Simulation summary

Task: estimate the r2SCAN meta-GGA result for P_As (site 1 of 3) in CuGe3As4 in Pmn21, orthorhombic (1 of 16 replaced).
Answer: substitution energy -0.11 eV

Q: What does MACE-MPA-0 (machine-learned potential) give for Sn substituting for In (site 3 of 3) in Cu4In3AlSe8 in P1 (1 in 6)?
A: The substitution energy is 0.82 eV.

Task: estimate the r2SCAN meta-GGA result for Zn_Cd in TlCdZrF7 in Cmcm, orthorhombic (1 of 4 replaced).
Answer: substitution energy -0.07 eV

Task: estimate the DFT (PBEsol) result for Ta_Ti (site 2 of 2) in Ti3VC3 in Cmcm, orthorhombic (1 of 12 replaced).
Answer: substitution energy 0.03 eV

Q: What does MS0 give for S_O in double perovskite Ba2MgMoO6 (1 of 24 replaced) (remark: doubtful: it includes the strain energy of another functional's geometry)?
A: The substitution energy is 4.10 eV.

Q: What does DFT (PBEsol) give for In_Ir in Ba2IrO4 in I4/mmm, tetragonal (1 of 5 replaced)?
A: The substitution energy is -2.81 eV.

Task: estimate the MS1 result for Ga substituting for Ge (next to 6 Ni and 3 Pd) in PdNiGe in P31m (1 in 9) (remark: doubtful: it includes the strain energy of another functional's geometry).
Answer: substitution energy 0.30 eV

Q: What does SevenNet-l3i5+D3(BJ) (machine-learned potential) give for Bi substituting for Sb in In3AlP3Sb in Pm (1 in 4)?
A: The substitution energy is 0.67 eV.

Task: estimate the PET-OMat-S+D3(BJ) (machine-learned potential) result for As_Se (site 4 of 8) in Cd4HgZn3Se8 in P3m1, trigonal (1 of 24 replaced).
Answer: substitution energy 1.87 eV

Task: estimate the r2SCAN+rVV10 result for Zn substituting for Ni (site 4 of 4) in RhCoNi4Al6 in Pmm2 (1 in 8) (remark: doubtful: it includes the strain energy of another functional's geometry).
Answer: substitution energy 1.45 eV

Q: What does HSE06 hybrid DFT give for Se substituting for P in AlP in P42/mnm (1 in 32) (remark: doubtful)?
A: The substitution energy is 0.81 eV.

Task: estimate the r2SCAN meta-GGA result for Zr_Ti in Hf2TiO6 in P42/mnm, tetragonal (1 of 4 replaced).
Answer: substitution energy -1.09 eV

Q: What does PET-OMat-S (machine-learned potential) give for Ge_As in InAl2P2As in P63mc, hexagonal (1 of 8 replaced)?
A: The substitution energy is 1.09 eV.

Task: estimate the HSE06 hybrid DFT result for Al substituting for Mg in CaMgGa2 in P4/mmm (1 in 8) (remark: doubtful).
Answer: substitution energy 0.31 eV

Task: estimate the HSE06 hybrid DFT result for W_V in B2 VRu in Pm-3m, cubic (1 of 16 replaced) (remark: doubtful: it includes the strain energy of another functional's geometry).
Answer: substitution energy 0.52 eV

Task: estimate the HSE06 hybrid DFT result for F_O (site 1 of 2) in NaLa2TaO6 in R3, rhombohedral (1 of 24 replaced).
Answer: substitution energy 0.90 eV